DFT (r2SCAN) run on orthorhombic SrPtAl2 (Cmcm) finished: field gradient Vzz (Pt) = 20.5 ×10²¹ V/m², field gradient's asymmetry (Pt) = 0.24
r²SCAN+rVV10 run on monoclinic Hg2USe2 (C2/m) finished: field gradient Vzz (Hg) = 4.50 ×10²¹ V/m², field gradient's asymmetry (Hg) = 0.06, quadrupole coupling size (Hg) = 42.1 MHz, highest NQR line (Hg) = 21.1 MHz
r²SCAN+U+rVV10 run on triclinic TlBaFe2Br8 (P1) finished: mean electron effective mass = 29.00 electron masses
DD-RSH-CAM run on marcasite-type ruthenium diantimonide, point defect Ge_{Sb} finished: transition level above valence band (0/-1) = 0.00 eV, transition level below conduction band (0/-1) = 0.34 eV
DFT (r2SCAN) run on orthorhombic Zr2RhIrGe2 (Pmc2_1) finished: field gradient Vzz (Ir) = -8.39 ×10²¹ V/m², field gradient's asymmetry (Ir) = 0.81, quadrupole coupling size (Ir) = 165 MHz, highest NQR line (Ir) = 91.4 MHz
DFT (r2SCAN) run on rhombohedral Lu6IrO12 (R-3) finished: field gradient Vzz (Ir) = 8.30 ×10²¹ V/m², field gradient's asymmetry (Ir) = 0.01
DFT (r2SCAN) run on tetragonal Rh2SbO6 (P4_2/mnm) finished: spin wave stiffness = 233 meV Å², exchange stiffness = 0.93 pJ/m
r²SCAN with HSE06 band edges run on orthorhombic Ca2VO4Cl (Pbcm), point defect Mo_{V}, in the growth that favours it most (remark: further charges may be stable) finished: formation energy with Fermi level in mid gap = -0.38 eV
r²SCAN+rVV10 with HSE06 band edges run on film of rhombohedral TlBiS2(10-14) on cubic TiCoSb(110) (remark: this method missed its lab check) finished: valence offset (film less substrate) = 0.04 eV, conduction offset (film less substrate) = -1.13 eV
r²SCAN+rVV10 run on Tl(0001) deposited on TiO2(110) (rutile type) (remark: this method failed a lab check: a work of adhesion's change between two substrates) finished: work of separation = 0.62 J/m², work of adhesion (at most twice the metal's surface energy) = 0.62 J/m², contact angle = 71 degrees
r²SCAN with HSE06 band edges run on orthorhombic Cd2ZnO3 (Imm2), point defect F_{O}, site 4d at 0 0.15 0.78, in the growth that favours it most (remark: further charges may be stable; Its formation energy is below zero at every Fermi level, so either the crystal takes up this defect in bulk, or a competing phase that would limit it isn't listed) finished: formation energy with Fermi level at valence band top (charge 0) = -0.52 eV
DFT (r2SCAN) run on monoclinic Sr4Ca5Mg2 (P2/m) finished: resistivity times mean free path along worst axis = 83.8 ×10⁻¹⁶ Ω m²
r²SCAN+rVV10 run on amorphous Sb–Te–Se (21 at.% Sb, 19 at.% Te and 60 at.% Se) finished: mean coordination = 2.325
DFT (r2SCAN) run on tetragonal Sr2Pd4AuSn3 (P-4m2), Mössbauer signal from 197Au nuclei finished: quadrupole splitting (Au) = 0.86 mm/s, field gradient Vzz (Au) = 8.12 ×10²¹ V/m², field gradient's asymmetry (Au) = 0.00
HSE06 with spin–orbit coupling run on orthorhombic CuCoZrS4 (Imma) finished: undoped Seebeck coefficient (a, 600 K) = -238 μV/K, undoped Seebeck coefficient (a, 900 K) = -140 μV/K, undoped Seebeck coefficient (b, 600 K) = -415 μV/K, undoped Seebeck coefficient (b, 900 K) = -191 μV/K, undoped Seebeck coefficient (c, 600 K) = 352 μV/K, undoped Seebeck coefficient (c, 900 K) = 269 μV/K
r²SCAN with HSE06 band edges run on rubidium copper vanadium sulfide RbCu2VS4 (No. 40), Dy replacing Cu, 4b position, fractional coordinates 0.25, 0.4, 0.25 (remark: further charges may be stable; 4f levels left out) finished: transition level above valence band (+1/0) = 1.18 eV, transition level below conduction band (+1/0) = 0.97 eV